CaPt2In7 (space group I4/mmm) by r²SCAN => interband part of Im ε(ω) at a photon energy of 0.5 eV 76, interband part of Im ε(ω) at a photon energy of 0.75 eV 44, interband part of Im ε(ω) at a photon energy of 1 eV 42, interband part of Im ε(ω) at a photon energy of 1.25 eV 34, interband part of Im ε(ω) at a photon energy of 1.5 eV 27, interband part of Im ε(ω) at a photon energy of 2 eV 20
ScMg2Au4Al (space group R-3m) by r²SCAN => interband part of Im ε(ω) at a photon energy of 3 eV 9.3, interband part of Im ε(ω) at a photon energy of 5 eV 3.9
NbGe (space group P2_13) by r²SCAN => interband part of Im ε(ω) at a photon energy of 0.5 eV 58, interband part of Im ε(ω) at a photon energy of 0.75 eV 33, interband part of Im ε(ω) at a photon energy of 1 eV 28, interband part of Im ε(ω) at a photon energy of 1.25 eV 26, interband part of Im ε(ω) at a photon energy of 1.5 eV 23, interband part of Im ε(ω) at a photon energy of 2 eV 22
LaInAl (space group Immm) by r²SCAN => interband part of Im ε(ω) at a photon energy of 3 eV 14, interband part of Im ε(ω) at a photon energy of 5 eV 9.2